Crystal	Space group	System	Theory	Work function φ [eV]
L12 TiAl3	Pm-3m	(100) surface, ending in TiAl over 2 Al	r2SCAN	4.2
ZrNb₃C₄(0001) slab	R-3m	a half-occupied layer of Nb termination above C, Nb, C and Zr	r2SCAN	3.1
Zr₃Zn(1 1 0) slab	Pm-3n	Zn termination above Zr	r2SCAN	4.1
Mn₂CoAl(1 0 0) slab	F-43m	MnCo termination above MnAl	r2SCAN	3.9
hexagonal Laves phase NbFe₂(10-11) slab	-	a half-occupied layer of Nb termination above Nb and Fe	r2SCAN	4.0
NiCoAsO₆(10-10) slab	P-31c	CoO₂ (out of CoAsO₄) termination above AsO₂ (out of CoAsO₄) and Ni₂O₄	r2SCAN	6.5
BaAgZn(10-10) slab	P-6m2	Zn termination above Ag	r2SCAN	3.6
NbCoRuZn(1 0 0) slab	F-43m	a half-occupied layer of NbZn termination above CoRu	r2SCAN	3.8
SrMnRuAs₂(1 0 3) slab	I-4m2	Mn termination above As	r2SCAN	3.4
CaRu₂GeC(0 0 1) slab	Cmcm	CaGe termination above Ru	r2SCAN	3.0
SrPdSi(1 1 1) slab	P2₁3	Sr termination above Pd	r2SCAN	3.3
PtCuIn₄(0 0 1) slab	P4/mmm	a half-occupied layer of Cu termination above 2 In	r2SCAN	4.2
Zr₄NbC₅(1 0 1) slab	I4/mmm	a half-occupied layer of Zr termination above C, Zr, C, Zr, C and Nb	r2SCAN	3.0
Sc₆In₂O(1 1 0) slab	Fm-3m	Sc₂In₂O termination above 4 Sc	r2SCAN	3.5
ordered InSb₀.₅As₀.₅(0 0 1) slab	P-4m2	In termination above As	r2SCAN+rVV10	3.7
Mn₃FeSi₄(01-12) slab	R3	a half-occupied layer of Si termination above Si, MnSi and Fe	r2SCAN	4.8
Ge₂AsTe₄(0 0 1) slab	C2/m	Ge termination above Te	r2SCAN+rVV10	4.8
HfPd(1 0 0) slab	Pm-3m	a half-occupied layer of Pd termination above Hf	r2SCAN	4.3
pyrochlore Y₂Ir₂O₇(1 0 0) slab	-	a half-occupied layer of Y₂Ir₂ termination above O	r2SCAN	3.4
Sr₃ZnRhO₆(10-11) slab	R-3c	Sr termination above O	r2SCAN	2.9
CaLaPdAu	Amm2	(011) surface, ending in half a plane of Ca over Pd	r2SCAN	3.0
Ba6BiSe4	Cmcm	(001) surface, ending in Ba over Se and Ba	r2SCAN+rVV10	2.3
ScPd₂Zn₃(10-10) slab	P6/mmm	Pd termination above 2 Zn	r2SCAN	4.4
LaNi₄B(10-11) slab	P6/mmm	Ni termination above Ni and 2 Ni	r2SCAN	4.4
HfNiGa	P-62m	(11-20) surface, ending in half a plane of Ga over 2 Ga	r2SCAN	4.3
L12 NbRu₃(1 1 0) slab	-	2 Ru termination above NbRu	r2SCAN	4.3
LaAuSb₂(0 0 1) slab	P4/nmm	La termination above Sb	r2SCAN+rVV10	3.7
Sc4Pd2AuZn	R-3m	(0001) surface, ending in Sc over Pd	r2SCAN	2.8
Ba₂Ir₂Ga₂B(0 0 1) slab	C2/m	Ba termination above Ga	r2SCAN	2.1
HoIr₂(1 1 1) slab	Fd-3m	Ho termination above 3 Ir	r2SCAN	2.2
FeNiAl₂(0 0 1) slab	P4/mmm	2 Al termination above FeNi	r2SCAN	3.5
Ti₈C₂N₃(0 0 1) slab	C2/m	a half-occupied layer of N termination above 4 Ti	r2SCAN	4.8